DFT results

Q: What does LDA give for ordered CdS0.5Se0.5 [#123]?
A: The DOS near EF (about ±0.2 eV) is 0.248 states/eV per atom and the mean Fermi velocity ⟨vF⟩ is 3.624 10⁵ m/s.